Computed values

crystal & system & functional & remark & result \\
\hline
the reaction MoO2Cl2* → MoOCl2* + O* on Mo(110) precovered with 6.2 O per nm² & 1.12 nm² cell & harmonic transition-state theory on r2SCAN+rVV10//rev-vdW-DF2 & the same calculation in rev-vdW-DF2 missed its lab check on clean surfaces' barriers; the layer rearranges into a higher form than its reference, and a lower one may exist & log10 of the probability of reaction per impinging gas molecule at 300 °C, provided the layer does not block it 0.0 \\
surface reaction N$_2$H$_4$(ads) → 2 NH$_2$(ads) on Rh(111) with CH$_2$CHCH$_2$ preadsorbed at a coverage of 3.0 nm⁻² & slab area 1.01 × 10⁻¹⁴ cm² per cell & harmonic transition-state theory on r2SCAN+rVV10//rev-vdW-DF2 & the same calculation in rev-vdW-DF2 missed its lab check on clean surfaces' barriers; any barrier to entering the layer is left out; the slab's lower magnetic state isn't used & log10 of the probability of reaction per impinging gas molecule at 300 °C, provided the layer does not block it 0.0 \\
formation of 2 NH$_2$* from N$_2$H$_4$* on Ru(0001) with acac preadsorbed at an areal density of 1.9 nm⁻² & 1.59 nm² cell, acac: acetylacetonate & harmonic transition-state theory on optB88-vdW//rev-vdW-DF2 & the same calculation in rev-vdW-DF2 missed its lab check on clean surfaces' barriers; any barrier to entering the layer is left out & log10 of the probability of reaction per impinging gas molecule at 300 °C, provided the layer does not block it 0.0 \\
*SiH(CH$_3$)$_3$ → *Si(CH$_3$)$_3$ + *H on Ir(111) predosed with fluorine to 11.6 atoms nm⁻² & slab area 1.03 × 10⁻¹⁴ cm² per cell & harmonic transition-state theory on r2SCAN+rVV10//rev-vdW-DF2 & the same calculation in rev-vdW-DF2 missed its lab check on clean surfaces' barriers; any barrier to entering the layer is left out; may be too fast, as any rise to the separated fragments isn't counted & log10 of the probability of reaction per impinging gas molecule at 300 °C, provided the layer does not block it 0.0 \\
the reaction AlFI2* → AlFI* + I* on Al/Rh-terminated RhAl(110) & - & harmonic transition-state theory on rev-vdW-DF2 & this method missed its lab check on barriers & log10 of the reactive sticking probability at 300 °C 0.0 \\
reaction TiCpCl3* → TiCl3* + (Cp)* on Si-terminated C54-TiSi2(111) precovered with 8.8 Cl per nm² & slab area 1.36 × 10⁻¹⁴ cm² per cell & harmonic transition-state theory on optB88-vdW//rev-vdW-DF2 & the same calculation in rev-vdW-DF2 missed its lab check on clean surfaces' barriers; the surface itself rearranges; counts from the reactant's rearranged layer; the top may be too high, as its layer is in a higher form than the reactant's; the search may have missed a lower arrangement of the layer; may include a further rebuilding of the surface; a lower path may have been missed; only an estimate, as no saddle converged; may be too fast, as any rise to the separated fragments isn't counted & log10 of the probability of reaction per impinging gas molecule at 300 °C, provided the layer does not block it -30.6 \\
the reaction H2O* → OH* + H* on Si-terminated tetragonal MoSi2(112) precovered with 14.5 O per nm² & 1.24 nm² cell & harmonic transition-state theory on r2SCAN+rVV10//rev-vdW-DF2 & the same calculation in rev-vdW-DF2 missed its lab check on clean surfaces' barriers; the layer has a lower arrangement that the search missed; the barrier may be too high, as the path starts above the reactants' lowest state; the surface itself rearranges; the layer rearranges into a higher form than its reference, and a lower one may exist; may include a further rebuilding of the surface; any barrier to entering the layer is left out & log10 of the probability of reaction per impinging gas molecule at 300 °C, provided the layer does not block it -2.7 \\
Al–Cl scission reaction Al(C5H7O2)Cl$_2$* → Al(C5H7O2)Cl* + Cl* (C5H7O2 = acac) on Al/Co-terminated CoAl(110) & acac: acetylacetonate & harmonic transition-state theory on RPBE//rev-vdW-DF2 & the saddle has no imaginary mode on a rigid slab & log10 of the reactive sticking probability at 300 °C -13.3 \\